Computed values

Y2In2S [R-3m] by PET-MAD-S 1.6 (machine-learned potential) → lowest optical phonon at the zone centre (negative if imaginary) 40.17 cm⁻¹
BaSrGeSe4 [Pm] by LDA (remark: doubtful: it includes the strain energy of another functional's geometry) → energy of mixing from Ba2GeSe4 and Sr2GeSe4 in the P21/m structure 8.373 meV/atom
RuPt2AgAl2 [P-4m2] by PBEsol → energy of formation -0.1 eV per atom
Co$_{3}$Ir [P$\bar{6}$m2] by PBEsol (remark: doubtful: two programs disagree under PBEsol) → net moment 1.2 μB per atom
In3GaSe2S2 [R3m], +2% biaxial strain in the (0001) plane by rVV10 (remark: without LO-TO splitting) → top optical phonon 257 cm⁻¹
CsLiTeCl$_{6}$ [P312], at 8 GPa by revPBE0 → calculated smallest direct gap 3.716 eV
ordered SrSe$_{0.25}$Te$_{0.75}$ [Cmmm] by LDA → transverse speed of sound in a polycrystal 2.236 km/s, elastic Debye temperature 229.8 K
Li$_{2}$YRhO$_{4}$ [P2/m], on the lattice of Li2ScRhO4 by HSE06 → calculated smallest direct gap 3.157 eV
K$_{2}$TiCl$_{6}$ [P$\bar{3}$m1] by r²SCAN → density 2.389 g/cm³, mean distance to the nearest neighbour 2.580 Å, lattice constant a 6.856 Å, lattice constant c 5.784 Å, mean distance from the K site to its 12 nearest neighbours 3.482 Å [experimental value: K2TiCl6 (Fm-3m): density 2.4 g/cm³ (298 K)]
WMo$_{3}$SSe$_{7}$ [P3m1], at 3 GPa by r2SCAN+D3(BJ) → change in volume -5.261 %
vacancy-ordered double perovskite Rb$_{2}$SnCl$_{6}$, +1% uniaxial strain along [001] by r²SCAN → energy relative to the unstrained cell 0.136 meV/atom, uniaxial stress, positive in tension 0.150 GPa
Ca$_{2}$TaO$_{4}$ [I4/mmm], at 2 GPa by r²SCAN (remark: without LO-TO splitting) → top optical phonon 716 cm⁻¹
MgZn$_{2}$Se$_{3}$ [I$\bar{4}$m2] by optPBE-vdW → bulk modulus 51 GPa
TiZrPbSe$_{6}$ [R3] by rVV10 → energy of formation -0.8 eV per atom
Ti$_{2}$Ni$_{5}$Pd [C222] by EAM (force field) → shear modulus (Hill average) 27.84 GPa, Young's modulus (Hill average) 77.82 GPa, highest zone-centre vibration of the computed cell 326.3 cm⁻¹, energy of mixing from TiPd3 and TiNi3 in the I4/mmm structure 32.14 meV/atom, Poisson's ratio (Hill average) 0.398, longitudinal speed of sound in a polycrystal 4.551 km/s
AgHg$_{2}$InTe$_{2}$Se$_{2}$ [Fmm2] by HSE06 → energy of formation -0.4 eV per atom
MoIr$_{5}$Al$_{4}$ [P4/mmm] by BEEF-vdW → energy of formation -0.8 eV per atom
ordered Si$_{0.5}$Ge$_{0.125}$Sn$_{0.375}$ [Pmm2], +1.6% biaxial strain in the (010) plane, other dimensions held by r²SCAN → density of states within about 0.2 eV of the Fermi level 0.020 states/eV per atom, energy relative to the unstrained cell 6.660 meV/atom, mean in-plane stress, positive in tension 2.506 GPa
NiTi [P21/m], -1% uniaxial strain along [100] by HSE06 → density of states within about 0.2 eV of the Fermi level 0.245 states/eV per atom, mean Fermi velocity 4.116 10⁵ m/s, energy relative to the unstrained cell 0.645 meV/atom, uniaxial stress, positive in tension -1.893 GPa
ordered ZnS$_{0.25}$Te$_{0.75}$ [P3m1] by PBEsol+D3(BJ) → volume 25 Å³ per atom
monoclinic ordered PtS$_{0.5}$Se$_{0.5}$Te [#8] by LDA → density of states within about 0.4 eV of the Fermi level 0.331 states/eV per atom
PtPd$_{2}$NiGe$_{2}$ [P$\bar{4}$m2] by SevenNet-l3i5 (machine-learned potential) → shear modulus (Hill average) 13.22 GPa, Young's modulus (Hill average) 38.54 GPa, elastic constant C11 172.9 GPa, elastic constant C12 135.8 GPa, elastic constant C13 128.4 GPa, elastic constant C33 247.7 GPa
ordered Sc$_{2}$In$_{0.5}$Al$_{0.5}$ [P$\bar{6}$m2] by TM → volume 22 Å³ per atom
B$_{4}$P$_{2}$AsSb [R3m] by vdW-DF2 → mean electron mass 0.34 electron masses
NbAuAl$_{2}$ [P4/mmm] by optB88-vdW → elastic Debye temperature 348.2 K
ZrTa$_{3}$O$_{6}$ [R$\bar{3}$] by PBEsol (remark: doubtful) → mean electronic relative permittivity 7.218, long-wavelength refractive index (mean over directions) 2.687
Zr$_{2}$Fe$_{2}$Sn [Cmmm] by PBEsol+SOC → density of states within about 0.2 eV of the Fermi level 0.958 states/eV per atom, largest spin moment on one atom 0.927 μB, largest orbital moment on one atom, in size 0.032 μB
Sc$_{2}$InN$_{3}$ [I4/mmm], +2.25% biaxial strain in the (001) plane by PBEsol → volume 12 Å³ per atom
Ti2AuNi3Al2 [P-4m2] by r2SCAN+rVV10 → energy of formation -0.6 eV per atom
ordered Sc$_{0.5}$Al$_{0.5}$N [R$\bar{3}$m], -1.6% uniaxial strain along [11-20] by SCAN+rVV10 → energy relative to the unstrained cell 3.512 meV/atom, uniaxial stress, positive in tension -7.046 GPa
GaAl$_{2}$P$_{2}$As [P3m1], -1% uniaxial strain along [11-20] by PET-OMAD-S (machine-learned potential) → mean lattice thermal conductivity at 300 K 36.48 W/(m K), lattice thermal conductivity across the c axis at 300 K 40.78 W/(m K), lattice thermal conductivity along the c axis at 300 K 27.89 W/(m K), mean lattice thermal conductivity at 300 K with a single isotope of each element 36.96 W/(m K)
MoMnFeAl [P4mm], +1.2% biaxial strain in the (100) plane by MACE-MPA-0 (machine-learned potential) → lowest optical phonon at the zone centre (negative if imaginary) 132.0 cm⁻¹